Compound, Space group, System, Functional, Remark, Result
BaCdAsH, No. 129, at the lattice parameters of BaMgAsH, PBEsol, -, mean NN distance 2.700 Å; average Cd-site bond length (4 nearest neighbors) 2.773 Å
Ta₂ZrN₃, No. 46, at the lattice parameters of Ta₂NbN₃, r2SCAN, -, mean NN distance 2.063 Å; average Zr-site bond length (6 nearest neighbors) 2.205 Å
ZnHg₂O₃, No. 9, -, PBEsol, doubtful, mean NN distance 2.014 Å; lattice constant a 5.792 Å; unit-cell parameter c 5.769 Å; β (conventional cell) 105.0 °
CaAgSeCl, No. 166, "under biaxial strain of +3% in the (0001) plane, other dimensions fixed", HSE06+D3, -, mean NN distance 2.779 Å; min. Se–1NN distance 2.732 Å; maximum distance from Se to its first-shell neighbors 3.010 Å